With r2SCAN, we obtain for an O atom (bonded to 2 In and 1 Ga; 2.97 Å from the defect) at an O vacancy holding one H (charge -1; as H on metal; the missing O was bonded to 1 In and 2 Ga; nearest metals Ga at 1.7 Å, Ga at 1.8 Å, In at 2.4 Å, Zn at 2.8 Å and Zn at 3.2 Å) in InGaZnO₄ (amorphous) (remark: such values missed their lab check; a learned potential made the glass; metals trap two of the electrons, and in HSE06 such forms are almost never as stable as charge +1) a ¹⁷O C_Q of 4.32 MHz and an asymmetry parameter of the nuclear quadrupole interaction of 0.51.
Calculations on an O atom (bonded to 4 In at 2.14 to 2.39 Å) in amorphous indium zinc oxide with an atomic In:Zn ratio of 5:1 (pristine structure from quench run 5) with r2SCAN with semicore states (remark: such values missed their lab check; a learned potential made the glass) yield a ¹⁷O C_Q of 1.25 MHz.
Calculations on an O atom (bonded to 1 In and 3 Zn; 3.92 Å from the defect) at interstitial H (charge -1; as a hydroxyl; nearest metals Zn at 2.3 Å, In at 2.4 Å, Zn at 2.5 Å, Zn at 2.6 Å and In at 3.1 Å) in amorphous indium zinc oxide with an atomic In:Zn ratio of 1:2 with r2SCAN (remark: such values missed their lab check; a learned potential made the glass; it may ionize in a larger cell; metals trap two of the electrons, and in HSE06 such forms are almost never as stable as charge +1; includes a lasting rearrangement of the glass; the sign means little, as η is near 1) yield a ¹⁷O C_Q of 3.03 MHz and an asymmetry parameter of the nuclear quadrupole interaction of 0.98.
With r2SCAN, we obtain for an O atom (bonded to 3 In; 2.87 Å from the defect) at an O vacancy (charge +2; the missing O was bonded to 4 In and 1 Zn; nearest metals In at 2.3 Å, In at 2.3 Å, Zn at 2.4 Å, In at 2.4 Å and In at 2.5 Å) in amorphous indium zinc oxide with an atomic In:Zn ratio of 2:1 (remark: such values missed their lab check; a learned potential made the glass; the sign means little, as η is near 1) a ¹⁷O C_Q of 6.01 MHz and an asymmetry parameter of the nuclear quadrupole interaction of 0.91.